DFT results

| Compound | Symmetry | System | experiment | Functional | Remark | Work function Φ [eV] |
|---|---|---|---|---|---|---|
| corundum-type rhodium(III) oxide | - | (0001) facet, 4.6 Å thin film | - | GGA-PBEsol | - | 4.87 |
| ordered Sn0.5Ge0.5Bi2Se2Te2 | - | neutral point defect V_Te (site 4 of 4) in a sheet, 28-atom supercell | - | r²SCAN | doubtful | 5.06 |
| Cu2Ni2Co | I4/mmm | (110) facet, 6.9 Å thin film | - | GGA-PBEsol | - | 4.81 |
| indium | - | (111)-oriented film, thickness ≈ 9 Å, Ta substituted for the outermost In | - | revPBE | - | 4.11 |
| CoNiSi | Pnma | (010) surface, 5.5 Å film | - | GGA-PBE | - | 4.82 |
| FeB-type TiSi | Pnma | (001) surface, 4.9 Å film | - | LDA | - | 4.55 |
| Al2Ti | Cmmm | (010) facet, 18.1 Å thin film | - | RPBE | - | 3.88 |
| Pt2Pd4GeSi2 | Amm2 | (110) surface, 5.2 Å film | - | GGA-PBEsol | - | 4.68 |
| InAgTi2 | P4mm | (110) facet, 4.6 Å thin film | - | LDA | - | 4.56 |
| WMoC2 | P-6m2 | (11-20) surface, 7.2 Å film | - | GGA-PBEsol | - | 4.53 |
| WGeSi | - | (010)-oriented film, t_film ≈ 8 Å, surface ∥ parent {001}_tet, Pt replacing the outermost Ge | - | r2SCAN+rVV10 | - | 4.83 |
| Au | Fm-3m | (311) surface, 6.2 Å film | Au (Fm-3m): work function = 5.1 eV (photoelectric) | r2SCAN+D4 | - | 5.11 |